Computed values

Formula  Space group  System  Theory  Remark  Result
Ta₂Hf₃Se₈Te₂  P3m1  at 0.5 GPa  DFT-PBEsol  -  mean density of states in a window of roughly ±0.4 eV centred on EF 0.377 states/eV per atom
SnSc2Te4  -  sheet  DFT-PBEsol  -  formation energy from the elements -0.87 eV per atom
LaO  Fm-3m  -  DFT-PBEsol  doubtful  mean density of states in a window of roughly ±0.2 eV centred on EF 0.488 states/eV per atom
RbCs₂F₃  I4/mmm  -  DFT-PBE  -  theoretical band-gap energy 5.21 eV
GaSc₂YN₄  P4/mmm  -  MACE-MPA-0 (machine-learned potential)  -  elastic constant C44 103.9 GPa; Poisson's ratio νH in the Hill approximation 0.246; longitudinal sound speed in the polycrystalline material 7.902 km/s; isotropic aggregate VS 4.586 km/s; Debye temperature (elastic) 658.7 K
CuAu-ordered Ga₂PAs  P-4m2  -  r2SCAN+D4  without LO-TO splitting  highest phonon wavenumber at q = 0 (without LO–TO splitting) 357 1/cm
NiCoFe₂  Pmmm  -  DFT (LDA)  -  magnetization M 1.14 Bohr magnetons per atom
AlGa₂Sc₃N₆  Cm  -0.8% biaxial strain in the (100) plane  DFT-PBE  -  hole conductivity effective mass (directional harmonic mean) 0.856 m₀; elastic strain energy 1.581 meV atom⁻¹; average in-plane stress (σxx + σyy)/2 (tensile > 0) -2.461 GPa
HfZrSr₂O₆  P4/mbm  -  PW91  -  theoretical band-gap energy 3.94 eV
anti-ThCr2Si2-type BiLa₂O₂  -  -  WC  -  theoretical band-gap energy 0.00 eV
HfSi₅C₆  P3m1  -  DFT-PBEsol  -  V/N 11.2 Å3/atom
CdPbSn  Fmmm  -  DFT (LDA)  -  mean density of states in a window of roughly ±0.2 eV centred on EF 0.397 states/eV per atom
TaNbP2  Cm  -  DFT-PBE  -  V/N 16.0 Å3/atom
W2Mo2S3Se5  Pm  -  GFN1-xTB (tight binding)  -  hole conductivity effective mass (directional harmonic mean) 1.066 m₀
AlGa₃P₂As₂  Cm  -  r2SCAN+D4  -  static dielectric constant 11.6
cesium strontium bromide (CsSrBr₃)  Pnma  -  DFT-PBE  doubtful  hole conductivity effective mass (directional harmonic mean) 6.107 m₀
NaLiSb2Se4  Pmm2  -  DFT (r2SCAN)  -  V/N 24.8 Å3/atom
bismuth selenide (Bi₂Se₃)  -  two-dimensional crystal  DFT-PBE  -  theoretical band-gap energy 0.86 eV
AgPtRu₂  P3m1  -1.5% biaxial strain in the (0001) plane  WC  -  mean density of states in a window of roughly ±0.4 eV centred on EF 0.689 states/eV per atom
Ti2NbN3  P-3m1  -  AM05  -  mean density of states in a window of roughly ±0.2 eV centred on EF 0.459 states/eV per atom
Ga₇P₄As₂Sb  Cm  -  PBE0  -  theoretical band-gap energy 2.18 eV
WMo3S5Se3  Cm  -  PBE+D3(BJ)  -  shortest W–neighbor distance in the first coordination shell 2.399 Å; maximum distance from W to its first-shell neighbors 2.533 Å
Sn₂PbCaO₆  P4/mmm  on the lattice of CaPbTi2O6  DFT-PBE  -  theoretical band-gap energy 3.22 eV
Ga4TeSe3  P3m1  -  DFT-PBE  -  electron band mass 0.09 m₀